We ran DFT-r2SCAN on monoclinic barium bismuthate (space group C2/m) (+1% [010] uniaxial strain, lateral dimensions fixed) and found that its calculated band gap is 0.30 eV.
When InGaScAlO$_6$ (space group Cm) (biaxial ε$_∥$ = -1.2%, (001) plane) is calculated with PBE0, the calculated band gap is 5.45 eV.